We ran PBEsol ΔSCF on r2SCAN geometries on a Si atom (bonded to 3 O at 1.63 to 1.68 Å and 1 N at 1.65 Å; bonded to the added N; 4.6 Å into the amorphous SiO2 from the electrode's outer plane) at N on O's site (4.4 Å into the amorphous SiO2 from the electrode's outer plane) in a stack of amorphous SiO2 between Ru(0001) electrodes with 1.1 more O per nm² (remark: atoms' shifts narrowly missed their lab check; one small model of the interface; the frozen core made Si's shifts 12% too large in test molecules) and found that its Si 2p binding energy shift with respect to the same atom without the defect is -2.49 eV, its Si 2p core-level shift in the initial-state approximation, with respect to the same atom in the absence of the defect is -1.54 eV and its Si 2p ΔBE, final-state part (with defect minus without, same atom) is -0.95 eV.

We ran r2SCAN ΔSCF on HSE06+D3(BJ) geometries on a Si atom (bonded to 3 O at 1.61 to 1.65 Å and 1 Si at 2.43 Å; 1.4 Å from the defect's centre; 7.1 Å into the amorphous SiO2 from the other interface) at an O vacancy (charge 0; 7.6 Å into the amorphous SiO2 from the interface) in a stack of SiO2 (amorphous) on MoS2 (monolayer) (remark: atoms' shifts narrowly missed their lab check; one small model of the interface; the frozen core made Si's shifts 12% too large in test molecules) and found that its Si 2p binding energy shift with respect to the same atom without the defect is -0.74 eV.

When a Si atom (bonded to 3 O at 1.60 to 1.85 Å and 1 C at 1.88 Å; 2.5 Å from the defect's centre; 1.0 Å into the amorphous SiO2 from the interface) at an O vacancy (charge +2; 1.7 Å into the amorphous SiO2 from the interface) in a stack of SiO2 layer on the 4H-SiC(11-20) surface is calculated with r2SCAN ΔSCF on HSE06 geometries (remark: atoms' shifts narrowly missed their lab check; one small model of the interface; a bond of the stack has broken; a final state kept from drawing electrons into an empty level; the frozen core made Si's shifts 12% too large in test molecules; includes this model's interface dipole), the Si 2p XPS chemical shift from the mean binding energy in the defect-free 4H-SiC interior is 3.80 eV.

We ran PBEsol ΔSCF on HSE06 geometries on a Si atom (bonded to 1 F at 1.60 Å and 3 Si at 2.34 to 2.36 Å; bonded to the added F; 0.8 Å into the Si from the interface) at a Si dangling bond (backed by three Si, a centre of the Pb family) with added F (charge 0; 0.1 Å into the Si from the interface) in a stack of SiO2/Si(110) stack (remark: atoms' shifts narrowly missed their lab check; one small model of the interface; the frozen core made Si's shifts 12% too large in test molecules) and found that its Si 2p binding energy shift with respect to the same atom without the defect is 0.93 eV, its Si 2p core-level shift in the initial-state approximation, with respect to the same atom in the absence of the defect is 0.83 eV and its Si 2p ΔBE, final-state part (with defect minus without, same atom) is 0.10 eV.

When a Si atom (bonded to 2 O at 1.68 to 1.69 Å, 1 N at 1.71 Å and 1 Si at 2.36 Å; 1.4 Å from the defect's centre; 0.3 Å into the amorphous SiO2 from the interface) at an O vacancy (charge -2; 0.4 Å into the amorphous SiO2 from the interface) in a stack of SiO2/Si3N4 interface is calculated with PBEsol ΔSCF on HSE06 geometries (remark: atoms' shifts narrowly missed their lab check; one small model of the interface; the carrier is trapped on other atoms nearby; the frozen core made Si's shifts 12% too large in test molecules; includes this model's interface dipole), the Si 2p chemical shift from the average binding energy in the bulk-like region of the amorphous Si3N4 in the absence of the defect is -1.77 eV, the initial-state contribution to the Si 2p core-level shift relative to the mean line position inside defect-free amorphous Si3N4 is -1.62 eV and the core-hole screening part of the silicon 2p XPS peak shift from the mean position inside the defect-free amorphous Si3N4 layer is -0.15 eV.

When a Si atom (bonded to 3 N at 1.71 to 1.79 Å and 1 Se at 2.27 Å; bonded to the added Se; 2.1 Å into the amorphous Si3N4 from the interface at the metal face (0001) of Al0.25Ga0.75N) at an N dangling bond (backed by two Si and one Al) with Se in place of the N (charge 0; 1.4 Å into the amorphous Si3N4 from the interface at the metal face (0001) of Al0.25Ga0.75N) in a stack of Al0.25Ga0.75N/Si3N4 heterostructure formed on the polar surfaces of Al0.25Ga0.75N is calculated with HSE06 ΔSCF (remark: atoms' shifts narrowly missed their lab check; one small model of the interface; the frozen core made Si's shifts 12% too large in test molecules), the Si 2p binding energy shift with respect to the same atom without the defect is -0.36 eV.

We ran r2SCAN ΔSCF on HSE06 geometries on a Si atom (bonded to 4 O at 1.60 to 1.64 Å; 3.4 Å from the defect's centre; 1.2 Å into the amorphous SiO2 from the interface) at an O vacancy (charge 0; 2.9 Å into the amorphous SiO2 from the interface) in a stack of amorphous InGaZnO4 capped with amorphous SiO2 (model no. 2) (remark: atoms' shifts narrowly missed their lab check; one small model of the interface; includes a wider rearrangement of the stack; atoms move off their sites; the carrier is trapped on other atoms nearby; the frozen core made Si's shifts 12% too large in test molecules) and found that its Si 2p chemical shift from the average binding energy in the bulk-like region of the amorphous SiO2 in the absence of the defect is -0.46 eV.

We ran r2SCAN ΔSCF on HSE06 geometries on a Si atom (bonded to 1 H at 1.50 Å and 4 O at 1.68 to 1.76 Å; bonded to the added H; 3.3 Å into the amorphous SiO2 from the interface) at interstitial H (charge -1; 4.5 Å into the amorphous SiO2 from the interface) in a stack of SiO2/Si0.75Ge0.25(001) stack with the Si0.75Ge0.25 coherently strained to silicon (remark: atoms' shifts narrowly missed their lab check; one small model of the interface; the alloy is an ordered stand-in; the frozen core made Si's shifts 12% too large in test molecules; includes this model's interface dipole) and found that its Si 2p CLS vs. the mean BE in the defect-free Si0.75Ge0.25 interior is 1.87 eV.

When a Si atom (bonded to 1 O at 1.67 Å, 1 C at 1.86 Å, 1 Si at 2.32 Å and 1 Ge at 2.33 Å; bonded to the added C; 0.7 Å into the Si0.75Ge0.25 from the Si0.75Ge0.25/SiO2 interface at the channel's upper face) at a Si dangling bond (backed by one Ge, one O and one Si) with added CH3 (charge 0; 0.2 Å into the amorphous SiO2 from the Si0.75Ge0.25/SiO2 interface at the channel's upper face) in a stack of HfO2/SiO2 on Si0.75Ge0.25(001) pseudomorphically strained to Si is calculated with HSE06 ΔSCF (remark: atoms' shifts narrowly missed their lab check; one small model of the interface; the alloy is an ordered stand-in; the frozen core made Si's shifts 12% too large in test molecules), the Si 2p CLS vs. the mean BE in the defect-free Si0.75Ge0.25 interior is 0.89 eV.

We ran PBEsol ΔSCF on HSE06 geometries on a Si atom (bonded to 1 H at 1.42 Å and 3 O at 1.61 to 1.66 Å; bonded to the added H; 1.1 Å into the amorphous SiO2 from the interface) at an O vacancy with added 2 H (charge 0; 0.3 Å into the amorphous SiO2 from the interface) in a stack of o-phase Hf0.5Zr0.5O2(100) on an amorphous SiO2 layer (remark: atoms' shifts narrowly missed their lab check; one small model of the interface; the alloy is an ordered stand-in; atoms move off their sites; the frozen core made Si's shifts 12% too large in test molecules) and found that its Si 2p binding energy shift with respect to the same atom without the defect is -0.43 eV, its Si 2p core-level shift in the initial-state approximation, with respect to the same atom in the absence of the defect is -0.39 eV and its Si 2p ΔBE, final-state part (with defect minus without, same atom) is -0.04 eV.

When B on C's site next to Si on C's site in 4H-SiC (space group P63mc) (4H polytype, charge -1, on the C site with 4 Si at 1.89 Å, atom: Si with 4 Si at 2.14 to 2.15 Å, part of the defect) is calculated with HSE06 ΔSCF on r2SCAN geometries (remark: such values missed their lab check; the frozen core may make Si's shifts 10 to 20% too large), the Si 2p core-level binding energy shift relative to the average over Si sites in the perfect crystal is -3.57 eV.

When a Si atom (bonded to 3 Si at 2.33 to 2.34 Å and 1 Ge at 2.38 Å; 2.6 Å from the defect's centre; 0.7 Å into the Si from the interface) at interstitial H (charge -1; 0.5 Å into the Si from the interface) in a stack of pseudomorphic Si0.5Ge0.5/Si(001) is calculated with HSE06 ΔSCF (remark: atoms' shifts narrowly missed their lab check; one small model of the interface; the frozen core made Si's shifts 12% too large in test molecules; includes this model's interface dipole), the Si 2p CLS vs. the mean BE in the defect-free Si0.5Ge0.5 interior is -0.50 eV.